DFT results

Within LAK on r2SCAN geometries, an O atom (bonded to 4 In; 3.50 Å from the defect) at an O vacancy (charge 0; the missing O was bonded to 1 In and 2 Ga; nearest metals Ga at 1.1 Å, Ga at 1.7 Å, In at 2.6 Å, In at 3.0 Å and Zn at 3.3 Å) in amorphous In-Ga-Zn oxide (In:Ga:Zn = 2:1:1) (remark: such values missed their lab check; a learned potential made the glass; the sign means little, as η is near 1) is found to have a ¹⁷O quadrupole coupling constant (C_Q) of -1.85 MHz. An O atom (bonded to 1 In, 2 Ga and 1 Zn; 3.46 Å from the defect) at an O vacancy (charge 0; the missing O was bonded to 1 In and 2 Ga; nearest metals In at 1.7 Å, Ga at 1.8 Å, Ga at 2.6 Å, Ga at 3.1 Å and In at 3.8 Å) in amorphous In-Ga-Zn-O (In:Ga:Zn = 3:2:1) was studied in LAK on r2SCAN geometries (remark: such values missed their lab check; a learned potential made the glass), where its ¹⁷O quadrupole coupling constant (C_Q) equals -2.03 MHz. An O atom (bonded to 2 In and 2 Zn at 1.99 to 2.11 Å) in indium zinc oxide (amorphous, 1 In per 2 Zn) (defect-free, melt-quenched sample 6) was studied in HSE06 on r2SCAN geometries (remark: such values missed their lab check; a learned potential made the glass; the sign means little, as η is near 1), where its ¹⁷O quadrupole coupling constant (C_Q) equals 2.77 MHz. An O atom (bonded to 3 In and 1 Zn; 3.65 Å from the defect) at interstitial H (charge -1; as H on metal; nearest metals In at 1.8 Å, In at 1.9 Å, In at 2.1 Å, Zn at 3.1 Å and In at 3.4 Å) in indium zinc oxide (amorphous, 5 In per 1 Zn) was studied in HSE06 on r2SCAN geometries (remark: such values missed their lab check; a learned potential made the glass; the structure isn't a minimum in HSE06; usually not the lowest form at this charge), where its ¹⁷O quadrupole coupling constant (C_Q) equals 3.46 MHz. Within LAK on r2SCAN geometries, an O atom (bonded to 2 Ga and 1 Zn; 3.43 Å from the defect) at an O vacancy holding two H (charge +2; as one H on metal and a hydroxyl; the missing O was bonded to 2 Ga and 1 Zn; nearest metals Ga at 1.8 Å, Ga at 2.1 Å, Zn at 2.5 Å, Ga at 2.9 Å and Ga at 3.1 Å) in gallium zinc oxide (amorphous, 5 Ga per 1 Zn) (remark: such values missed their lab check; a learned potential made the glass) is found to have a ¹⁷O quadrupole coupling constant (C_Q) of -5.29 MHz. Within HSE06 on r2SCAN geometries, an O atom (bonded to 3 In and 1 Ga at 1.87 to 2.41 Å) in amorphous In-Ga-Zn-O (In:Ga:Zn = 4:1:1) (defect-free, melt-quenched sample 6) (remark: such values missed their lab check; a learned potential made the glass) is found to have a ¹⁷O quadrupole coupling constant (C_Q) of 3.46 MHz. An O atom (bonded to 3 In and 1 Zn; 3.40 Å from the defect) at an O vacancy with one H 4.0 Å away (charge -1; as H on metal; the missing O was bonded to 2 In and 2 Zn; the metals nearest to the vacant site are Ga at 1.6 Å, In at 1.6 Å, Zn at 2.1 Å, Ga at 3.2 Å and Zn at 3.4 Å) in amorphous In-Ga-Zn-O (In:Ga:Zn = 3:1:1) was studied in r²SCAN (remark: such values missed their lab check; a learned potential made the glass; it may ionize in a larger cell; metals trap two of the electrons, and in HSE06 such forms are almost never as stable as charge +1), where its ¹⁷O quadrupole coupling constant (C_Q) equals -1.76 MHz and its electric-field-gradient (EFG) asymmetry η equals 0.70. An O atom (bonded to 3 In and 1 Zn; to 2 In and 1 Zn without the defect; 2.74 Å from the defect) at interstitial H (charge +1; as a hydroxyl; nearest metals Zn at 2.5 Å, In at 2.5 Å, In at 2.8 Å, In at 2.9 Å and Ga at 2.9 Å) in amorphous In-Ga-Zn-O (In:Ga:Zn = 3:1:2) was studied in LAK on r2SCAN geometries (remark: such values missed their lab check; a learned potential made the glass; the sign means little, as η is near 1), where its ¹⁷O quadrupole coupling constant (C_Q) equals -3.05 MHz. An O atom (bonded to 3 Ga; 2.66 Å from the defect) at an O vacancy holding one H (charge -1; as H on metal; the missing O was bonded to 3 Ga; nearest metals Ga at 1.7 Å, Ga at 1.9 Å, Ga at 2.1 Å, Ga at 3.1 Å and Ga at 3.3 Å) in Ga2O3 in the amorphous phase was studied in r²SCAN (remark: such values missed their lab check; a learned potential made the glass; metals trap two of the electrons; includes a lasting rearrangement of the glass), where its ¹⁷O quadrupole coupling constant (C_Q) equals 6.45 MHz and its electric-field-gradient (EFG) asymmetry η equals 0.54. Within HSE06 on r2SCAN geometries, an O atom (bonded to 1 In and 2 Ga; to 3 Ga without the defect; 3.50 Å from the defect) at interstitial H (charge +1; as a hydroxyl; nearest metals Ga at 2.4 Å, Ga at 2.6 Å, In at 2.6 Å, Zn at 2.8 Å and In at 3.3 Å) in amorphous In-Ga-Zn-O (In:Ga:Zn = 1:4:1) (remark: such values missed their lab check; a learned potential made the glass; includes a lasting rearrangement of the glass) is found to have a ¹⁷O quadrupole coupling constant (C_Q) of 5.65 MHz. An O atom (bonded to 2 In and 2 Zn; 2.57 Å from the defect) at interstitial H (charge +1; as a hydroxyl; nearest metals In at 2.4 Å, Zn at 2.5 Å, In at 2.6 Å, In at 2.7 Å and In at 3.0 Å) in amorphous In-Ga-Zn-O (In:Ga:Zn = 5:1:6) was studied in LAK on r2SCAN geometries (remark: such values missed their lab check; a learned potential made the glass), where its ¹⁷O quadrupole coupling constant (C_Q) equals -3.02 MHz. An O atom (bonded to 4 In; 3.50 Å from the defect) at interstitial H (charge -1; as H on metal; nearest metals In at 1.9 Å, In at 2.2 Å, Ga at 2.9 Å, Zn at 2.9 Å and In at 3.1 Å) in amorphous In-Ga-Zn-O (In:Ga:Zn = 10:1:1) was studied in LAK on r2SCAN geometries (remark: such values missed their lab check; a learned potential made the glass; usually not the lowest form at this charge; the sign means little, as η is near 1), where its ¹⁷O quadrupole coupling constant (C_Q) equals 2.17 MHz.